Simulation summary

Q: What does DFT (r2SCAN) give for Pt15MoMg4 [P4/mmm, tetragonal]?
A: The D(E_F) with spin-orbit interaction is 0.80 per eV per atom.

Q: What does DFT (r2SCAN) give for BaRh2Sn [Pmmn]?
A: The D(E_F) with spin-orbit interaction is 0.64 per eV per atom.

Q: What does DFT (r2SCAN) give for YPtCrO6 [P-31c]?
A: The D(E_F) with spin-orbit interaction is 0.45 per eV per atom and the cohesive energy with SOC is 5.31 eV/atom.

Q: What does DFT (r2SCAN) give for Au2Pd6Ti [C2/m, monoclinic]?
A: The D(E_F) with spin-orbit interaction is 0.42 per eV per atom.

Task: estimate the DFT (r2SCAN) result for LaZn2Sn2 [I4/mmm].
Answer: D(E_F) with spin-orbit interaction 0.46 per eV per atom

Task: estimate the DFT (r2SCAN) result for Zn2Pt5Hf [I4/mmm, tetragonal].
Answer: D(E_F) with spin-orbit interaction 0.36 per eV per atom and cohesive energy with SOC 5.17 eV/atom

Q: What does r²SCAN+U give for Cu3Bi4BaO12 [Im-3, cubic]?
A: The D(E_F) with spin-orbit interaction is 0.12 per eV per atom.

Task: estimate the r²SCAN+rVV10 result for Y3CTe2 [Immm].
Answer: D(E_F) with spin-orbit interaction 0.36 per eV per atom

Task: estimate the DFT (r2SCAN) result for Ir9Rh2Ni [P4/mmm, tetragonal].
Answer: D(E_F) with spin-orbit interaction 0.98 per eV per atom and cohesive energy with SOC 6.04 eV/atom

Task: estimate the DFT (r2SCAN) result for ZnIrRhSi [F-43m, cubic].
Answer: D(E_F) with spin-orbit interaction 0.41 per eV per atom and cohesive energy with SOC 5.00 eV/atom

Q: What does DFT (r2SCAN) give for Ga12HfY3 [P4/mmm, tetragonal]?
A: The D(E_F) with spin-orbit interaction is 0.36 per eV per atom.

Task: estimate the DFT (r2SCAN) result for IrRh2 [Immm, orthorhombic].
Answer: D(E_F) with spin-orbit interaction 1.03 per eV per atom and cohesive energy with SOC 5.67 eV/atom